First-principles data

Formula, Symmetry, Theory, Remark, Enthalpy of formation [eV per atom], observed
Au1 Bi3 Pt1, No. 11, optB86b-vdW, -, -0.1, -
Ge1 Mg1 N2 O8, No. 12, DFT-PBEsol, -, -0.8, -
Cd3 Li1 O4 Rb1, No. 8, DFT (LDA), doubtful: it includes the strain energy of another functional's geometry, -1.4, -
B1 Cr2 In1, No. 194, DFT (LDA), doubtful, 0.0, -
Cu1 P1 Si1 Zr1, No. 129, PET-OMAD-S (machine-learned potential), -, -0.8, -
Ca3La2, R-3m, r2SCAN+SOC, -, 0.0, -
F6 Sr1 V1 Zn1, No. 149, DFT (r2SCAN), -, -3.3, -
diantimony tetroxide (SbO2), No. 12, rVV10, -, -1.0, Sb2O4 (phase not stated): formation enthalpy -907.5 kJ/mol (298 K)